At the r²SCAN+rVV10 level, C7H13BCl3NTi (space group P2_1, #4) shows a ΔH_f of -0.4 eV/atom. According to DFT (r2SCAN), ordered Ba0.5Sr0.5Pt2 (space group F-43m, #216) has a wavelength of the reflectance dip of 420 nm and a reflectance at the local minimum of the reflection spectrum of 36 %. At the r²SCAN + SOC level, SrAgF6 (space group P-1) shows a magnetocrystalline anisotropy constant of 0.27 MJ/m³ and a magnetocrystalline anisotropy energy of 0.17 meV per magnetic atom. At the r²SCAN+U shifted to the HSE06 gap level, monoclinic cerium orthotantalate shows a refractive index at 589 nm in a direction 24° from the a axis of 2.09, a refractive index along the b axis at 589 nm of 2.14 and a n at 589 nm along the indicatrix axis 35° from the crystallographic c axis of 2.15.